* Ge-Si bond oxidation by H2O2 + NH3 in water (SiGe, cluster model GeH2(SiH3)-SiH3), 3 further explicit waters, etchant at 1 mol/L, its parts already together, an alternative to the lowest path found, multistep oxidation: r2SCAN-D4/SMD//B3LYP-D4 (remark: this method missed its lab check; ωB97M-V's barriers for Ge and SiGe are far above those from measured etch rates) Gibbs free energy barrier at 25 °C (largest rise from the reactants or any preceding minimum) 52.9 kJ mol⁻¹
* oxidation of the Si–Sn bond in the SiGeSn cluster model SiH2(OH)-SnH3 by HO2⁻ in water, stepwise oxidation mechanism, 3 additional explicit waters, etchant concentration 1 mol/L: LC-ωPBE-D3(BJ)/SMD//B3LYP-D4 (remark: this method missed its lab check) Gibbs free energy barrier at 25 °C (largest rise from the reactants or any preceding minimum) 55.4 kJ mol⁻¹, log10 of the per-bond transition state theory rate in s⁻¹ at 25 °C in 1 M etchant 3.1
* the aqueous cleavage of the Si-N bond of Si(OH)2F-NHSiH3 (a cluster model of silicon nitride) by HF with H3O⁺, 3 further explicit waters, etchant at 1 mol/L, its parts already together, associative path: LC-ωPBE-D3(BJ)/SMD//B3LYP-D4 (remark: this method missed its lab check; ωB97M-V's Si-N barriers are far below those from measured etch rates) Gibbs free energy barrier at 25 °C (largest rise from the reactants or any preceding minimum) 41.4 kJ mol⁻¹, per-bond log10 TST rate (rate in s⁻¹) for 1 M preassociated etchant at T = 25 °C 5.5
* the aqueous cleavage of the Si-N bond of Si(OH)2-NH in the ring Si(OH)2NH(SiH2NH) (a cluster model of silicon nitride) by acid hydrolysis with H3O⁺, 3 further explicit waters, etchant at 1 mol/L, an alternative to the lowest path found, associative path: DLPNO-CCSD(T)/CBS//B3LYP-D4 plus ωB97M-V/SMD solvation (remark: this method missed its lab check; the vibrations don't confirm a saddle; ωB97M-V's Si-N barriers are far below those from measured etch rates) Gibbs free energy barrier at 25 °C (largest rise from the reactants or any preceding minimum) 11.2 kJ mol⁻¹
* H3O⁺-assisted Si–O bond scission of SiH3-OH by aqueous HF, microsolvated by 3 additional H2O, c(preassociated etchant) = 1 mol/L, associative path: ωB97M-V/C-PCM//B3LYP-D4 (remark: this method missed its lab check) Gibbs free energy barrier at 25 °C (largest rise from the reactants or any preceding minimum) 47.2 kJ mol⁻¹, per-bond log10 TST rate (rate in s⁻¹) for 1 M preassociated etchant at T = 25 °C 4.5
* Si–O bond-breaking reaction of the H2F3⁻ anion with the silylated oxide or low-κ film model cluster Si(CH3)3-OSi(OH)3 in water, explicit solvation by 3 extra waters, 1 molar etchant, direct channel, not via an adduct: r2SCAN-D4/SMD//B3LYP-D4 (remark: this method missed its lab check) Gibbs free energy barrier at 25 °C (largest rise from the reactants or any preceding minimum) 73.5 kJ mol⁻¹, log10 of the per-bond transition state theory rate in s⁻¹ at 25 °C in 1 M etchant -0.1
* wet-etch reaction in which liquid water breaks the Si-Si bond of silicon modeled as a SiH2(OH)-SiH(SiH3)2 cluster, competing associative path, not the lowest found, 3 extra explicit waters, pure water: DLPNO-CCSD(T)/CBS//B3LYP-D4 plus ωB97M-V/SMD solvation (remark: this method missed its lab check) Gibbs free energy barrier at 25 °C (largest rise from the reactants or any preceding minimum) 100.2 kJ mol⁻¹
* aqueous Si-N acid hydrolysis of Si(NH2)F2-NH2 (SiN cluster model) with H3O⁺, associative attack at 1 molar etchant, with 3 more water molecules included explicitly: LC-ωPBE-D3(BJ)/SMD//B3LYP-D4 (remark: this method missed its lab check; another path, with a much lower barrier, may be taken instead; ωB97M-V's Si-N barriers are far below those from measured etch rates) Gibbs free energy barrier at 25 °C (largest rise from the reactants or any preceding minimum) 64.7 kJ mol⁻¹, log10 of the per-bond transition state theory rate in s⁻¹ at 25 °C in 1 M etchant 1.5
* the aqueous cleavage of the Si-O bond of Si(OH)3-OTi(OH)3 (a cluster model of a silicate of Ti) by water, 3 further explicit waters, in pure water, associative path: r2SCAN-D4/SMD//B3LYP-D4 (remark: this method missed its lab check; the metal has fewer neighbors than in many solids, so may react far more easily than its film; the metal may hold too few waters; forms with a further bridge, which can be much lower, were left out) Gibbs free energy barrier at 25 °C (largest rise from the reactants or any preceding minimum) 68.1 kJ mol⁻¹, log10 of the Eyring rate constant per bond (s⁻¹) in pure water at 25 °C 0.9
* aqueous oxidation of the Si-H bond of SiH-H on an edge of a ten-atom cage cut from silicon and capped with H, as on a (100) face (a cluster model of silicon) by peracetic acid, stepwise oxidation mechanism, 3 additional explicit waters, etchant concentration 1 mol/L: PBE0-D3(BJ)/SMD//B3LYP-D4 (remark: this method missed its lab check) Gibbs free energy barrier at 25 °C (largest rise from the reactants or any preceding minimum) 114.7 kJ mol⁻¹, log10 of the per-bond transition state theory rate in s⁻¹ at 25 °C in 1 M etchant -7.3
* Ga–O bond cleavage in the gallium silicate cluster model [Ga(OH)3–OSi(OH)3]⁻ by aqueous HCl, 1 M pre-complexed etchant, +3 explicit H2O, new metal-ligand bond forms first: ωB97M-V/C-PCM//B3LYP-D4 (remark: this method missed its lab check; the metal has fewer neighbors than in many solids, so may react far more easily than its film; the metal may hold too few waters; ωB97M-V's barriers on metals are below measured ones; forms with a further bridge, which can be much lower, were left out) Gibbs free energy barrier at 25 °C (largest rise from the reactants or any preceding minimum) 39.3 kJ mol⁻¹, per-bond log10 TST rate (rate in s⁻¹) for 1 M preassociated etchant at T = 25 °C 5.9
* the aqueous cleavage of the Zr-O bond of Zr(OH)3-OZr(OH)3 (a cluster model of ZrO2) by HF2⁻, 3 further explicit waters, etchant at 1 mol/L, a path on which the metal first binds the new group: LC-ωPBE-D3(BJ)/SMD//B3LYP-D4 (remark: this method missed its lab check; the metal has fewer neighbors than in many solids, so may react far more easily than its film; the metal may hold too few waters; ωB97M-V's barriers on metals are below measured ones; forms with a further bridge, which can be much lower, were left out) Gibbs free energy barrier at 25 °C (largest rise from the reactants or any preceding minimum) 50.6 kJ mol⁻¹, log10 of the per-bond transition state theory rate in s⁻¹ at 25 °C in 1 M etchant 3.9
* the aqueous oxidation of the Si-Si bond of SiH2(OH)-SiF3 (a cluster model of silicon) by HO2⁻, 3 further explicit waters, etchant at 1 mol/L, multistep oxidation: r2SCAN-D4/SMD//B3LYP-D4 (remark: this method missed its lab check) Gibbs free energy barrier at 25 °C (largest rise from the reactants or any preceding minimum) 4.9 kJ mol⁻¹, log10 of the per-bond transition state theory rate in s⁻¹ at 25 °C in 1 M etchant 11.9
* aqueous cleavage of the Sn-O bond of Sn(OH)3-OGa(OH)2(H2O) (a cluster model of an oxide of In, Ga, Zn or Sn, such as IGZO or ITO) by HF2⁻, 3 additional explicit waters, etchant concentration 1 mol L⁻¹, via initial coordination of the entering ligand to the metal, not the lowest route located: ωB97M-V/C-PCM//B3LYP-D4 (remark: this method missed its lab check; the metal has fewer neighbors than in many solids, so may react far more easily than its film; the metal may hold too few waters; ωB97M-V's barriers on metals are below measured ones; forms with a further bridge, which can be much lower, were left out) Gibbs free energy barrier at 25 °C (largest rise from the reactants or any preceding minimum) 57.1 kJ mol⁻¹
* reaction of H3PO4 with Si(OSiH3)2(OH)–OSiH3 (model compound for SiO2) that cleaves the Si–O linkage in aqueous solution, 1 M etchant plus 3 more explicit water molecules, associative channel, second alternative to the lowest channel identified: ωB97M-V/SMD//B3LYP-D4 (remark: this method missed its lab check) Gibbs free energy barrier at 25 °C (largest rise from the reactants or any preceding minimum) 92.5 kJ mol⁻¹
* reaction of HCl with In(OH)2(H2O)–PH2 (model compound for InP) that cleaves the In–P linkage in aqueous solution, 1 M pre-complexed etchant, +3 explicit H2O, new metal-ligand bond forms first: DLPNO-CCSD(T)/CBS//B3LYP-D4 plus ωB97M-V/SMD solvation (remark: this method missed its lab check; the metal has fewer neighbors than in many solids, so may react far more easily than its film; the metal may hold too few waters; ωB97M-V's barriers on metals are below measured ones) Gibbs free energy barrier at 25 °C (largest rise from the reactants or any preceding minimum) 94.7 kJ mol⁻¹, per-bond log10 TST rate (rate in s⁻¹) for 1 M preassociated etchant at T = 25 °C -3.8
* acid hydrolysis of the Nb–N bond by aqueous H3O⁺ in the NbO(OH)2-NHNbO(OH)2 cluster model of an oxidized niobium nitride surface, hydrolysis in 1 M etchant with 3 extra explicit solvent waters: PBE0-D3(BJ)/SMD//B3LYP-D4 (remark: this method missed its lab check; rough, as its top isn't a saddle; the metal has fewer neighbors than in many solids, so may react far more easily than its film; the metal may hold too few waters; ωB97M-V's barriers on metals are below measured ones; forms with a further bridge, which can be much lower, were left out) Gibbs free energy barrier at 25 °C (largest rise from the reactants or any preceding minimum) 26.4 kJ mol⁻¹, log10 of the per-bond transition state theory rate in s⁻¹ at 25 °C in 1 M etchant 8.2
* reaction of the OH⁻ anion with Sc(OH)2(H2O)–NHSc(OH)2(H2O) (model compound for ScN) that cleaves the Sc–N linkage in water, hydrolysis in 1 M etchant with 3 extra explicit solvent waters: ωB97M-V/C-PCM//B3LYP-D4 (remark: this method missed its lab check; the metal has fewer neighbors than in many solids, so may react far more easily than its film; the metal may hold too few waters; ωB97M-V's barriers on metals are below measured ones; forms with a further bridge, which can be much lower, were left out) Gibbs free energy barrier at 25 °C (largest rise from the reactants or any preceding minimum) 46.0 kJ mol⁻¹, log10 of the per-bond transition state theory rate in s⁻¹ at 25 °C in 1 M etchant 4.7
* Si(OH)3-NH2 + N(CH3)4⁺/OH⁻ reaction in water (Si–N cleavage, silicon nitride cluster model), microsolvated by 3 additional H2O, c(preassociated etchant) = 1 mol/L, associative path: LC-ωPBE-D3(BJ)/SMD//B3LYP-D4 (remark: this method missed its lab check; ωB97M-V's Si-N barriers are far below those from measured etch rates) Gibbs free energy barrier at 25 °C (largest rise from the reactants or any preceding minimum) 50.0 kJ mol⁻¹, per-bond log10 TST rate (rate in s⁻¹) for 1 M preassociated etchant at T = 25 °C 4.0
* cleavage of the Ge–Ge bond in the Ge cluster model GeH(GeH3)2-GeH3 by aqueous HF2⁻, explicit solvation by 3 extra waters, 1 molar etchant, direct channel, not via an adduct: PBE0-D3(BJ)/SMD//B3LYP-D4 (remark: this method missed its lab check; ωB97M-V's barriers for Ge and SiGe are far above those from measured etch rates) Gibbs free energy barrier at 25 °C (largest rise from the reactants or any preceding minimum) 166.7 kJ mol⁻¹, log10 of the per-bond transition state theory rate in s⁻¹ at 25 °C in 1 M etchant -16.4
* H3O⁺-assisted cleavage of the Si–N bond of Si(NH2)2F-NHSiH3 (a Si3N4 model cluster) by HF in water, microsolvated by 3 additional H2O, c(preassociated etchant) = 1 mol/L, associative path: LC-ωPBE-D3(BJ)/SMD//B3LYP-D4 (remark: this method missed its lab check; probably overstates the barrier, as another protonated group would leave first; ωB97M-V's Si-N barriers are far below those from measured etch rates) Gibbs free energy barrier at 25 °C (largest rise from the reactants or any preceding minimum) 34.0 kJ mol⁻¹, per-bond log10 TST rate (rate in s⁻¹) for 1 M preassociated etchant at T = 25 °C 6.8
* Si–Ge bond oxidation by peracetic acid in water (Si(GeH3)2(OH)–GeH3 cluster model of SiGe), stepwise oxidation mechanism, 3 additional explicit waters, etchant concentration 1 mol/L: ωB97M-V/SMD//B3LYP-D4 (remark: this method missed its lab check; ωB97M-V's barriers for Ge and SiGe are far above those from measured etch rates) Gibbs free energy barrier at 25 °C (largest rise from the reactants or any preceding minimum) 87.9 kJ mol⁻¹, log10 of the per-bond transition state theory rate in s⁻¹ at 25 °C in 1 M etchant -2.6, log10 of the dilute-limit bimolecular TST rate constant per bond in M⁻¹ s⁻¹ at 25 °C -2.6
* the aqueous cleavage of the Si-N bond of Si(NH2)3-NH2 (a cluster model of silicon nitride) by H2F3⁻, 3 further explicit waters, etchant at 1 mol/L, associative path: LC-ωPBE-D3(BJ)/SMD//B3LYP-D4 (remark: this method missed its lab check; ωB97M-V's Si-N barriers are far below those from measured etch rates) Gibbs free energy barrier at 25 °C (largest rise from the reactants or any preceding minimum) 27.7 kJ mol⁻¹, log10 of the per-bond transition state theory rate in s⁻¹ at 25 °C in 1 M etchant 7.9
* aqueous Hf–N bond cleavage by HF and H3O⁺ in the Hf(OH)3-NH2 cluster model of an oxidized hafnium nitride surface, 1 M pre-complexed etchant, +3 explicit H2O, new metal-ligand bond forms first: PBE0-D3(BJ)/SMD//B3LYP-D4 (remark: this method missed its lab check; the metal has fewer neighbors than in many solids, so may react far more easily than its film; the metal may hold too few waters; ωB97M-V's barriers on metals are below measured ones) Gibbs free energy barrier at 25 °C (largest rise from the reactants or any preceding minimum) 50.0 kJ mol⁻¹, per-bond log10 TST rate (rate in s⁻¹) for 1 M preassociated etchant at T = 25 °C 4.0